Computed values

Crystal; Symmetry; System; Method; Remark; Top optical phonon [cm-1]
Al4AsSb3; P3m1; +3% uniaxial strain along [0001]; r2SCAN meta-GGA; without LO-TO splitting; 344
tetragonal Nb2Pd; I4/mcm; in the unit cell of Nb2Ni; HSE12; without LO-TO splitting; 410